DFT results

- Hf3TiN4 [P21/m], +2.4% biaxial strain in the (100) plane, other dimensions held: PET-OMat-S (machine-learned potential) ΔE vs. the undeformed cell 22.64 meV per atom, average in-plane normal stress (+ tensile, − compressive) 12.67 GPa